Calculated properties

With r²SCAN0, we obtain for chalcopyrite copper aluminium ditelluride an E_form of -0.58 eV atom⁻¹. Calculations on α-diarsenic tritelluride (C2/m) with SCAN yield an E_form of 0.00 eV atom⁻¹. Experiment gives it a formation enthalpy of -9 kcal/mol, or -0.0781 eV/atom (298 K).